We ran DD-PBE0 on (O₂)_i in low-density a-InGaZnO₄ (ρ = 5.24 g cm⁻³) (site beside a cavity, triplet O₂ when q = 0, no metal–O bond at either end) (remark: a learned potential made the glass; not checked against measurements, and a related check on crystals missed; one site in one model) and found that its transition level below conduction band (0/-2) is 0.85 eV, its transition level below conduction band (0/-1) is 0.89 eV and its transition level below conduction band (-1/-2) is 0.80 eV.